Si-I, Si self-interstitial (Si_{i}), charge -1, spin 1/2, about C2v symmetry, nucleus: Si with 4 Si at 2.34 to 2.35 Å, 3.98 Å from the atom with the most spin, mean of 4 alike | HSE06 (remark: probably depends on the cell's size; sensitive to the k-mesh; the isotropic part lacks core polarization) | principal ²⁹Si hyperfine value (smallest in size) -37.8 MHz | principal ²⁹Si hyperfine value (middle in size) -38.0 MHz | principal ²⁹Si hyperfine value (largest in size) -39.3 MHz